DFT results

Task: estimate the r²SCAN result for the (110) surface of Ag7Hg2Mg3 [P4/mmm].
Answer: workfunction 4.24 eV

Task: estimate the r²SCAN result for the (331) surface of AlCo2Ge [Fm-3m].
Answer: workfunction 4.46 eV

Task: estimate the r²SCAN result for B3BeTa3 [Cmcm].
Answer: volume per atom 10.8 A^3/atom

Q: What does r²SCAN give for Y3RuIn [Pm-3m]?
A: The ΔE_f is -0.25 eV/atom.

Task: estimate the r²SCAN result for Sr2ScTaO6 [P21/c].
Answer: magnetic moment per atom 0.00 μB per atom

Q: What does r²SCAN give for the (001) surface of CuHg2AlS4 [I-4] (remark: may be polar)?
A: The γ_surf is 0.48 J/m^2.

Q: What does r²SCAN give for the (111) surface of RuY3 [Pnma]?
A: The workfunction is 2.88 eV.

Q: What does r²SCAN give for In3MnRh4 [P4/mmm]?
A: The volume per atom is 15.9 A^3/atom.

Task: estimate the HSE06 with spin-orbit coupling result for Bi3S6Sb [P2_1/m].
Answer: E_g,dir − E_g (HSE06+SOC) 0.03 eV and SOC-induced band gap narrowing (HSE06) 0.42 eV

Task: estimate the r²SCAN+rVV10 result for As4SiTe7 [P-3m1].
Answer: ρ_calc 6.17 g/cm³, energy relative to competing phases 73 meV/atom and cohesion energy 2.84 eV/atom

Task: estimate the r²SCAN+rVV10 result for Ag3MoTe4 [P-43m].
Answer: largest atom-resolved magnetic moment 0.97 Bohr magnetons, volume magnetization μ_0M 0.05 T, magnitude of the spin polarisation P at the Fermi energy 100 % and E(lowest non-FM order) − E(FM) 26 meV per magnetic atom

Task: estimate the PBEsol+DMFT at 300 K with a fixed double counting result for B6Co21Sn2 [Fm-3m] (double counting: fixed, bands: pbesol, kelvin: 300).
Answer: magnetic-ion contribution to the states at the poorer edge of the DMFT gap (0 if there is no gap or a wide band sets it) 0.00 %

Task: estimate the r²SCAN result for B4Mn2V [Immm].
Answer: B_0 257 GPa

Q: What does r²SCAN give for C6H5N3 [P2_1/m]?
A: The ρ_calc is 1.29 g/cm³, the energy relative to competing phases is 298 meV/atom and the cohesion energy is 4.99 eV/atom.

When Ag3AsS3 (R3c) is measured, the band gap is 2.0 eV (approximate).
Task: estimate the HSE06 result for Ag3AsS3 [R3c].
Answer: theoretical energy gap 1.90 eV

Q: What does diffusion Monte Carlo on cohesion (with LDA's fixed nodes, against r²SCAN) give for Al2BeS4 [I-42m]?
A: The change in cohesive energy on going from DFT to diffusion QMC is -0.03 eV/atom.

Q: What does r²SCAN give for In2Ga4O9 [P-3c1]?
A: The magnetic moment per atom is 0.00 μB per atom.

Q: What does r²SCAN+U give for CoTiO3 [R-3]?
A: The B_0 is 194 GPa.

Task: estimate the PBEsol result for LaMn2Si2 [I4/mmm].
Answer: ρ_calc 6.14 g/cm³, energy relative to competing phases 22 meV/atom and DOS at E_F 0.65 per eV per atom

Task: estimate the r²SCAN result for FeMnO6Y2 [P2_1/c].
Answer: G 78 GPa and Young's modulus 204 GPa

Experiment gives RuS2 (Pa-3) a band gap of 1.38 eV.
Task: estimate the evGW0 result for laurite (RuS2).
Answer: theoretical energy gap 1.07 eV

Task: estimate the r²SCAN result for Mg2O5W [C2/c].
Answer: ΔE_f -2.67 eV/atom

Q: What does HSE06 give for LiCr3O(PO4)3 [P21/m]?
A: The largest atom-resolved magnetic moment is 2.46 Bohr magnetons, the volume magnetization μ_0M is 0.40 T and the E(lowest non-FM order) − E(FM) is 0.0 meV per magnetic atom.

Q: What does HSE06 give for ordered Hf0.5Zr0.5O2 [P2_1]?
A: The theoretical energy gap is 5.71 eV.

Task: estimate the r²SCAN+rVV10 result for AcNaS2 [I4_1/amd].
Answer: volume per atom 27.2 A^3/atom

Q: What does r²SCAN give for Bi3Cu2O14Sb3 [R-3m]?
A: The ρ_calc is 7.99 g/cm³, the energy relative to competing phases is 55 meV/atom, the cohesion energy is 4.15 eV/atom and the DOS at E_F is 0.09 per eV per atom.

Q: What does r²SCAN give for the (010) surface of Al9Co3Y2 [Cmcm] (nonmagnetic calculation)?
A: The γ_surf is 1.73 J/m^2.

Task: estimate the a learned potential, harmonic, on a structure that the potential relaxed and DFT didn't result for BLiSi [F-43m].
Answer: lowest Γ-point optical phonon frequency from a machine-learned potential (negative if imaginary) 537 cm⁻¹, maximum phonon frequency at Γ from a machine-learned interatomic potential (no NAC) 645 cm⁻¹, lowest phonon frequency at cell-doubling wavevectors from a machine-learning potential (negative if imaginary) 280 cm⁻¹, imaginary soft-mode frequency from an ML potential (most negative value, 0 if none) 0 cm⁻¹, maximum phonon frequency (machine-learning potential) 713 cm⁻¹ and average phonon frequency from a machine-learning interatomic potential 483 cm⁻¹

Task: estimate the r²SCAN result for MoZn6 [Fm-3m].
Answer: largest atom-resolved magnetic moment 0.15 Bohr magnetons, volume magnetization μ_0M 0.02 T, magnitude of the spin polarisation P at the Fermi energy 72 % and E(lowest non-FM order) − E(FM) 4 meV per magnetic atom

Task: estimate the r²SCAN result for K12Au5Bi [Immm] (remark: the magnetic order is undecided).
Answer: magnetic moment per atom 0.06 μB per atom

Task: estimate the HSE06 result for AgF4Na [I4/mcm].
Answer: theoretical energy gap 3.43 eV

Task: estimate the r²SCAN result for the (111) surface of AuIn5Sr2 [Cmcm].
Answer: γ_surf 0.62 J/m^2